DFT results

* ordered CsRb2Au3Sb1.5As0.5 (space group Pm, No. 6): N12 enthalpy of mixing ΔH_mix from the R-3m end members CsRb2Au3Sb2 and CsRb2Au3As2 2.256 meV per atom
* ordered CsRb2Au3Sb0.5As1.5 (space group Pm, No. 6): N12 enthalpy of mixing ΔH_mix from the R-3m end members CsRb2Au3Sb2 and CsRb2Au3As2 2.407 meV per atom